formula, symmetry, system, functional, remark, result
quartz (silica), P3221, "zirconium–oxygen defect pair (Zr_Si–O_i), total magnetic moment 1 μB for q = -1 and 0 μB for q = -2, metastable configuration at q = -2", HSE06, one vibration describes it poorly; such values missed their lab check, "electron–phonon coupling strength (Huang–Rhys factor) in charge state -1, from the geometry of charge state -2 44; effective vibrational quantum ħΩ at charge -1 along the generalized coordinate Q between charge states -1 and -2 44 meV; electron–phonon coupling strength (Huang–Rhys factor) in charge state -2, from the geometry of charge state -1 40; effective vibrational quantum ħΩ at charge -2 along the generalized coordinate Q between charge states -1 and -2 55 meV"
alpha-Al2O3, R-3c, "Zn on Al's site next to interstitial H, net spin 2 μB at charge +2 and 1 μB at charge +1", HISS, it has rearranged away from the named sites; one vibration describes it poorly; from an extrapolated curve; such values missed their lab check, "electron–phonon coupling strength (Huang–Rhys factor) in charge state +2, from the geometry of charge state +1 64"
β-silicon nitride, P63/m, "carbon–titanium defect pair (C_Si–Ti_Si), total magnetic moment 1 μB for q = -1 and 0 μB for q = -2, metastable configuration at q = -2", r2SCAN, it has rearranged away from the named sites; a lower electronic state was found; one vibration describes it poorly; such values missed their lab check, "electron–phonon coupling strength (Huang–Rhys factor) in charge state -1, from the geometry of charge state -2 44; effective vibrational quantum ħΩ at charge -1 along the generalized coordinate Q between charge states -1 and -2 31 meV; electron–phonon coupling strength (Huang–Rhys factor) in charge state -2, from the geometry of charge state -1 37; effective vibrational quantum ħΩ at charge -2 along the generalized coordinate Q between charge states -1 and -2 35 meV; emission bandwidth at 0 K for hole capture by a center of charge -2 0.54 eV"